hexagonal MoP / r²SCAN / shear modulus 146 GPa / Young's modulus 363 GPa
ZnBe4Te5 in I-4 / r²SCAN / shear modulus 38 GPa / Young's modulus 94 GPa
orthorhombic Mo2O3(PO4)2 in No. 42 / r2SCAN+U / shear modulus 26 GPa / Young's modulus 70 GPa
monoclinic GeSiB5 in No. 8 / r2SCAN+rVV10 / shear modulus 142 GPa / Young's modulus 331 GPa
tetragonal CuCd2GaSe4 in No. 121 / r²SCAN / shear modulus 21 GPa / Young's modulus 56 GPa
tetragonal Fe3Ag3Au2 in No. 123 / r²SCAN / shear modulus 33 GPa / Young's modulus 91 GPa
orthorhombic MnGe3O8 in No. 71 / r²SCAN / shear modulus 146 GPa / Young's modulus 367 GPa
trigonal K3Na4Mn12Ga4As12Te4 in No. 164 / r²SCAN / shear modulus 19 GPa / Young's modulus 47 GPa